DFT results

crystal  system  theory  remark  formation energy [eV]
3R-CuLaO₂  neutral vacancy on the Cu sublattice (VCu), relative to the pure elements, supercell of 32 atoms  DFT (r2SCAN)  doubtful: it includes the strain energy of another functional's geometry  1.8